[AM05] Br₃Cl₂Cs₂GeI in Cm: directionally averaged hole effective mass (harmonic mean) = 0.905 m0
[hybrid DFT (HSE06)] As₂Ga₄NSb in I4̄2m, (1 0 0) slab, thickness t = 8.3 Å: theoretical band gap Eg = 0.00 eV
[r2SCAN+rVV10] PdNiGe in P4/nmm, neutral Ge-on-Ni antisite, 24-atom cell: density of states N(E) averaged over approximately EF ± 0.4 eV = 0.426 states/eV per atom
[hybrid DFT (HSE06)] bct Sn in I4/mmm, (101) surface, 12.8 Å film (remark: doubtful): work function φ = 4.04 eV; vs expt.: Sn (white tin, I41/amd): work function = 4.4 eV
[DFT (r2SCAN)] C₂ClCsN₂Ni in I4/mmm, neutral vacancy on the Cs sublattice (V(Cs)), periodic cell with 28 atoms: cell spin magnetic moment = 3 μB, largest single-site spin moment (m_max) = 1.554 μB
[DFT (r2SCAN)] BiGaZn in F4̄3m, (1 1 0) slab, thickness t = 9.3 Å: ionization potential (IP) = 4.14 eV
[r2SCAN+SOC] BiCu₃S₄ in I4̄2m: density of states N(E) averaged over approximately EF ± 0.4 eV = 0.580 states/eV per atom
[mBEEF] rhombohedral BiFeO₃, Ta-for-Bi substitution (Ta(Bi)), on 1 of 8 sublattice sites (remark: doubtful: it includes the strain energy of another functional's geometry): substitution energy E_sub = -3.32 eV
[optB88-vdW] Ni₃PdSc₄ in R3̄m, Au-for-Pd substitution (Au(Pd)), on 1 of 4 sublattice sites (remark: doubtful: it includes the strain energy of another functional's geometry): substitution energy E_sub = 0.23 eV
[r2SCAN+rVV10] F₃InMn in C2/m, (1 0 0) slab, thickness t = 10.8 Å (remark: not the ground state): net spin moment = 1.00 μB/atom
[LAK] Al₂CuNi₃ in P4/mmm, neutral vacancy on the Ni sublattice (V(Ni)) (next to 4 Al, 4 Cu and 6 Ni), supercell size: 24 atoms, reference: pure elements (remark: doubtful: it includes the strain energy of another functional's geometry): formation enthalpy = 0.88 eV
[WC] C₄Hf₂TaV in R3̄m, neutral N interstitial (Nᵢ), supercell size: 32 atoms, reference: pure elements (remark: doubtful: it includes the strain energy of another functional's geometry): formation enthalpy = 1.46 eV